F-43m GaP(110) on Fd-3m Si(110)
functional: r²SCAN+rVV10 with dielectric-dependent hybrid r²SCAN band edges
valence offset (film less substrate): -0.48 eV
observed: the interface of Si with GaP: valence band offset = 0.8 eV (Si's edge is the higher, no intralayer)

P3121 Te(10-10) on Pm-3m CsAu(100)
functional: r²SCAN+rVV10 with HSE06 band edges
valence offset (film less substrate): 0.85 eV
conduction offset (film less substrate): 0.19 eV

trigonal SrMg<sub>2</sub>Bi<sub>2</sub>(0001)/rhombohedral YOF(0001) interface
functional: r²SCAN+rVV10 with HSE06 band edges
valence offset (film less substrate): 5.00 eV
conduction offset (film less substrate): -1.10 eV

cubic ZnSe(110)/tetragonal Ga<sub>2</sub>AsP(100) [zincblende (110)] interface, lattice match 3
functional: r²SCAN+rVV10 with HSE06 band edges
remark: this method missed its lab check
valence offset (film less substrate): -0.87 eV
conduction offset (film less substrate): -0.29 eV